AsFeMn (P6̄2m, no. 189) | r²SCAN | transport spin polarization 0.0 % | lowest intraband plasma frequency over all polarization directions 1.82 eV | free-carrier plasma frequency along the direction where it is highest 2.68 eV | ρλ product 28.9 10⁻¹⁶ Ω m² | ρλ figure of merit along the optimum axis 18.6 10⁻¹⁶ Ω m² | highest ρλ among the transport axes 40.0 10⁻¹⁶ Ω m²
Li3P (P6/mmm), element: Li | r²SCAN | average screening contribution to the Li 1s shift 1.53 eV
AlAuMg (Pnma, no. 62), wavelength: 300, thickness: 10 | PBE, from the optical spectrum | free-carrier plasma energy 5.75 eV
LiNi₂Sn₃ (P6̄m2, no. 187) | GGA-PBEsol | ρ 7.30 g/cm³ | N(E_F) 0.37 per eV per atom